La2NSeF [C2/m]
functional: DFT (r2SCAN)
heat of formation: -2.71 eV per atom

NpTe [Pm-3m]
functional: DFT (r2SCAN)
net spin moment: 2.48 μ_B/atom

Nb3PS6 [P21/m]
functional: MVS
N(E) within ~0.4 eV of E_F: 0.420 states/eV per atom

ErAu2Sn [I4/mmm]
functional: DFT (PBEsol)
N(E) within ~0.4 eV of E_F: 1.504 states/eV per atom
spin polarization P close to the Fermi level: -78.47 %
maximum spin magnetic moment on a single atom: 2.514 μ_B

RhCu6Ag2 [Imm2]
functional: hybrid DFT (HSE06)
N(E) within ~0.4 eV of E_F: 0.283 states/eV per atom
mixing energy relative to RhCu8 and RhAg8 in the I4/mmm structure: 52.77 meV per atom

La2AsSe(110) surface [P4/mmm], 15.2 Å film
functional: hybrid DFT (HSE06)
calculated E_gap: 0.00 eV

Sr2PdZn(11-20) surface [R3m], 4.4 Å film
functional: DFT (LDA)
remark: doubtful: it includes the strain energy of another functional's geometry
surface energy γ: 0.82 J/m²

manganese(II) selenide(11-20) surface [P63/mmc], 5.6 Å film
functional: DFT (r2SCAN)
remark: not the ground state; doubtful: it includes the strain energy of another functional's geometry
surface energy γ: 0.63 J/m²

MoPt2SeS4Te [P1]
functional: CAM-B3LYP
remark: doubtful: it includes the strain energy of another functional's geometry
mixing energy relative to MoPt2Se5Te and MoPt2S5Te in the Cm structure: 1.261 meV per atom

ZrFeRhGa [F-43m]
functional: LAK
N(E) within ~0.4 eV of E_F: 0.155 states/eV per atom

GaAl6P6As [R3m], neutral missing phosphorus atom (site 2 of 6), 42-atom cell
functional: DFT (PBEsol)
remark: doubtful
total magnetic moment per cell: 0.374 μ_B
maximum spin magnetic moment on a single atom: 0.035 μ_B

SrSn4 [C2/c], Pb substituting for Sn (11-fold site), 1 in 24
functional: DFT (PBEsol)
energy of substitution: 0.12 eV

lutetium oxyselenide(11-20) surface [P63/mmc], 5.6 Å film
functional: DFT (PBEsol)
calculated E_gap: 1.94 eV

Sc6InAlN8 [P-42m], neutral missing scandium atom (site 3 of 3), 32-atom cell
functional: DFT (r2SCAN)
mean outward relaxation of the nearest neighbours around the defect: 0.324 Å
maximum atomic displacement in the host lattice: 0.346 Å

YAgSSe [R-3m]
functional: PBEsol0
calculated width of the largest electronic gap close to E_F: 3.002 eV
calculated energy separation between the highest filled and lowest empty states: 3.002 eV

Sr2Al7Si [P-4m2], neutral native strontium interstitial, 40-atom cell, from the pure elements
functional: hybrid DFT (HSE06)
remark: doubtful: it includes the strain energy of another functional's geometry
formation energy: 3.81 eV

Au5Ag2(001) surface [C2/c], 7.5 Å film
functional: DFT (r2SCAN)
nearest-neighbor distance averaged over all atoms: 2.786 Å
slab thickness between the outermost nuclei: 6.489 Å
shortest nearest-neighbor distance: 2.756 Å

In4PAs3 [Pm], sulfur incorporated on the phosphorus sublattice, 1 in 4
functional: r²SCAN+rVV10
remark: doubtful: it includes the strain energy of another functional's geometry
energy of substitution: -0.17 eV

Zr3Ti3SiAs2 [P31m], bismuth incorporated on the arsenic sublattice, 1 in 6
functional: DFT (LDA)
remark: doubtful: it includes the strain energy of another functional's geometry
energy of substitution: 2.44 eV

LuSeO3F(010) surface [P21/m], 10.3 Å film
functional: HISS
calculated E_g (direct): 6.033 eV

Sr8Ag(100) surface [I4/mmm], 20.5 Å film
functional: r²SCAN+SOC
N(E) within ~0.2 eV of E_F: 1.228 states/eV per atom

Ba4BiP [P4/mmm], neutral missing bismuth atom, 24-atom cell
functional: WC
N(E) within ~0.4 eV of E_F: 1.154 states/eV per atom

CdHg3Zn2S6 [Cm]
functional: hybrid DFT (HSE06)
calculated width of the largest electronic gap close to E_F: 1.394 eV
calculated energy separation between the highest filled and lowest empty states: 1.394 eV

Mn8P2Sb5As [Cm]
functional: PBEsol+DMFT
largest persistent d-electron local moment in the paramagnet: 2.358 μ_B
largest instantaneous d-electron local moment: 2.825 μ_B